Computed values

Task: estimate the r²SCAN result for Ni5Ir4 in I4/mmm.
Answer: closest Ni–Ni contact distance 2.56 Å and shortest Ni–Ir bond length 2.58 Å

Q: What does r²SCAN give for CeMgAg in P-62m?
A: The shortest Mg–Ag bond length is 2.84 Å and the shortest Ce–Ag bond length is 3.19 Å.

Q: What does r2SCAN+rVV10 give for RbMgAsS3 in P2_1/m?
A: The shortest As–S bond length is 2.23 Å, the shortest Mg–S bond length is 2.41 Å and the shortest Rb–S bond length is 3.32 Å.

Q: What does r²SCAN give for Ba3InTi2O9 in P-3m1?
A: The shortest Ti–O bond length is 1.90 Å, the shortest In–O bond length is 2.15 Å and the shortest Ba–O bond length is 2.86 Å.